First-principles data

r2SCAN meta-GGA run on NbPO5 in P2/m finished: net spin moment = 0.0 μB/atom
DFT (PBE) run on tetragonal ThHfSn in I4/mmm finished: net spin moment = 0.0 μB/atom